First-principles data

crystal & space group & case & theory & remark & result \\
\hline
tetragonal DyBi2O4Cl & P4/mmm, no. 123 & electrons & HSE06 & - & thermopower at 900 K for a doping level of 1e+18 cm⁻³ -480 μV K⁻¹; thermopower at 900 K for a doping level of 1e+19 cm⁻³ -286 μV K⁻¹; thermopower at 900 K for a doping level of 1e+20 cm⁻³ -117 μV K⁻¹ \\
B1 PbTe & - & holes & r2SCAN with spin–orbit coupling & The undoped crystal's own electrons and holes change the coefficient by 10 μV/K or more up to 10¹⁸ per cm³ at 300 K, up to 10¹⁹ at 600 K and up to 10²⁰ at 900 K, and the second set's often at heavier doping and lower temperature too. Those values hang on the gap, and on giving electrons and holes the same relaxation time. r2SCAN usually makes a gap too narrow. HSE06 gives these bands a gap of 0.20 eV & thermopower at 900 K for a doping level of 1e+18 cm⁻³ 7 μV K⁻¹; thermopower at 900 K for a doping level of 1e+19 cm⁻³ 81 μV K⁻¹; thermopower at 900 K for a doping level of 1e+20 cm⁻³ 269 μV K⁻¹; thermopower at 900 K for a doping level of 1e+21 cm⁻³ 147 μV K⁻¹ \\
monoclinic strontium gallium oxide Sr5Ga6O14 & P21/c, no. 14 & electrons & HSE06 with spin–orbit coupling & - & thermopower at 900 K for a doping level of 1e+18 cm⁻³ -510 μV K⁻¹; thermopower at 900 K for a doping level of 1e+19 cm⁻³ -314 μV K⁻¹; thermopower at 900 K for a doping level of 1e+20 cm⁻³ -138 μV K⁻¹ \\
NaCl-type TbAs & - & holes & HSE06 & - & thermopower at 900 K for a doping level of 1e+18 cm⁻³ -13 μV K⁻¹; thermopower at 900 K for a doping level of 1e+19 cm⁻³ -12 μV K⁻¹; thermopower at 900 K for a doping level of 1e+20 cm⁻³ -8 μV K⁻¹; thermopower at 900 K for a doping level of 1e+21 cm⁻³ 32 μV K⁻¹ \\
AlPO4 & P21 & holes & HSE06 with spin–orbit coupling & - & thermopower at 900 K for a doping level of 1e+18 cm⁻³ 820 μV K⁻¹; thermopower at 900 K for a doping level of 1e+19 cm⁻³ 622 μV K⁻¹; thermopower at 900 K for a doping level of 1e+20 cm⁻³ 424 μV K⁻¹; thermopower at 900 K for a doping level of 1e+21 cm⁻³ 227 μV K⁻¹ \\
orthorhombic LiYbBi intermetallic & Pnma, no. 62 & electrons & r2SCAN with spin–orbit coupling & The undoped crystal's own electrons and holes change the coefficient by 10 μV/K or more up to 10²⁰ per cm³ at 300 K, up to 10²¹ at 600 K and up to 10²¹ at 900 K, and the second set's often at heavier doping and lower temperature too. Those values hang on the overlap, and on giving electrons and holes the same relaxation time. r2SCAN can close a real gap & thermopower at 900 K for a doping level of 1e+18 cm⁻³ -72 μV K⁻¹; thermopower at 900 K for a doping level of 1e+19 cm⁻³ -72 μV K⁻¹; thermopower at 900 K for a doping level of 1e+20 cm⁻³ -71 μV K⁻¹; thermopower at 900 K for a doping level of 1e+21 cm⁻³ -63 μV K⁻¹ \\
cubic ordered In0.75Al0.25Sb & P-43m, no. 215 & holes & r2SCAN with spin–orbit coupling & The undoped crystal's own electrons and holes change the coefficient by 10 μV/K or more up to 10¹⁸ per cm³ at 600 K and up to 10¹⁹ at 900 K, and the second set's often at heavier doping and lower temperature too. Those values, of which some even have their sign reversed, hang on the gap, and on giving electrons and holes the same relaxation time. r2SCAN usually makes a gap too narrow. HSE06 gives these bands a gap of 0.60 eV & thermopower at 900 K for a doping level of 1e+18 cm⁻³ -46 μV K⁻¹; thermopower at 900 K for a doping level of 1e+19 cm⁻³ 347 μV K⁻¹; thermopower at 900 K for a doping level of 1e+20 cm⁻³ 202 μV K⁻¹; thermopower at 900 K for a doping level of 1e+21 cm⁻³ 85 μV K⁻¹ \\
monoclinic bismuth ruthenium telluride BiRuTe & P21/c, no. 14 & electrons & HSE06 with spin–orbit coupling & - & thermopower at 900 K for a doping level of 1e+18 cm⁻³ -36 μV K⁻¹; thermopower at 900 K for a doping level of 1e+19 cm⁻³ -467 μV K⁻¹; thermopower at 900 K for a doping level of 1e+20 cm⁻³ -345 μV K⁻¹; thermopower at 900 K for a doping level of 1e+21 cm⁻³ -181 μV K⁻¹ \\
rhombohedral ordered Mg0.5Zn0.5Te & R3m, no. 160 & electrons & r2SCAN with spin–orbit coupling & - & thermopower at 900 K for a doping level of 1e+18 cm⁻³ -406 μV K⁻¹; thermopower at 900 K for a doping level of 1e+19 cm⁻³ -219 μV K⁻¹; thermopower at 900 K for a doping level of 1e+20 cm⁻³ -97 μV K⁻¹ \\
As2Te2S & P-1 & electrons & r2SCAN with spin–orbit coupling & The undoped crystal's own electrons and holes change the coefficient by 10 μV/K or more up to 10¹⁸ per cm³ at 600 K and up to 10¹⁹ at 900 K, and the second set's often at heavier doping and lower temperature too. Those values hang on the gap, and on giving electrons and holes the same relaxation time. r2SCAN usually makes a gap too narrow. HSE06 gives these bands a gap of 0.74 eV & thermopower at 900 K for a doping level of 1e+18 cm⁻³ -224 μV K⁻¹; thermopower at 900 K for a doping level of 1e+19 cm⁻³ -292 μV K⁻¹; thermopower at 900 K for a doping level of 1e+20 cm⁻³ -243 μV K⁻¹; thermopower at 900 K for a doping level of 1e+21 cm⁻³ -66 μV K⁻¹ \\
tetragonal PrOBr & P4/nmm, no. 129 & holes & r2SCAN with spin–orbit coupling & - & thermopower at 900 K for a doping level of 1e+18 cm⁻³ 794 μV K⁻¹; thermopower at 900 K for a doping level of 1e+19 cm⁻³ 596 μV K⁻¹; thermopower at 900 K for a doping level of 1e+20 cm⁻³ 398 μV K⁻¹; thermopower at 900 K for a doping level of 1e+21 cm⁻³ 207 μV K⁻¹ \\
monoclinic Sr2SiS4 & P21/m, no. 11 & holes & HSE06 with spin–orbit coupling & - & thermopower at 900 K for a doping level of 1e+18 cm⁻³ 730 μV K⁻¹; thermopower at 900 K for a doping level of 1e+19 cm⁻³ 532 μV K⁻¹; thermopower at 900 K for a doping level of 1e+20 cm⁻³ 335 μV K⁻¹; thermopower at 900 K for a doping level of 1e+21 cm⁻³ 153 μV K⁻¹ \\
hexagonal potassium arsenide K3As & P63/mmc, no. 194 & electrons & HSE06 with spin–orbit coupling & - & thermopower at 900 K for a doping level of 1e+18 cm⁻³ -306 μV K⁻¹; thermopower at 900 K for a doping level of 1e+19 cm⁻³ -219 μV K⁻¹; thermopower at 900 K for a doping level of 1e+20 cm⁻³ -84 μV K⁻¹ \\
tetragonal Ti2GeO6 & P42/mnm, no. 136 & holes & r2SCAN with spin–orbit coupling & - & thermopower at 900 K for a doping level of 1e+18 cm⁻³ 710 μV K⁻¹; thermopower at 900 K for a doping level of 1e+19 cm⁻³ 512 μV K⁻¹; thermopower at 900 K for a doping level of 1e+20 cm⁻³ 315 μV K⁻¹; thermopower at 900 K for a doping level of 1e+21 cm⁻³ 136 μV K⁻¹ \\
LaGeBO5 stillwellite & P31, no. 144 & holes & HSE06 with spin–orbit coupling & - & thermopower at 900 K for a doping level of 1e+18 cm⁻³ 760 μV K⁻¹; thermopower at 900 K for a doping level of 1e+19 cm⁻³ 562 μV K⁻¹; thermopower at 900 K for a doping level of 1e+20 cm⁻³ 363 μV K⁻¹; thermopower at 900 K for a doping level of 1e+21 cm⁻³ 155 μV K⁻¹ \\
hexagonal LaTeF & P63/mmc, no. 194 & holes & r2SCAN with spin–orbit coupling & The undoped crystal's own electrons and holes change the coefficient by 10 μV/K or more up to 10¹⁸ per cm³ at 900 K, and the second set's often at heavier doping and lower temperature too. Those values hang on the gap, and on giving electrons and holes the same relaxation time. r2SCAN usually makes a gap too narrow. HSE06 gives these bands a gap of 1.36 eV & thermopower at 900 K for a doping level of 1e+18 cm⁻³ 580 μV K⁻¹; thermopower at 900 K for a doping level of 1e+19 cm⁻³ 397 μV K⁻¹; thermopower at 900 K for a doping level of 1e+20 cm⁻³ 221 μV K⁻¹; thermopower at 900 K for a doping level of 1e+21 cm⁻³ 105 μV K⁻¹ \\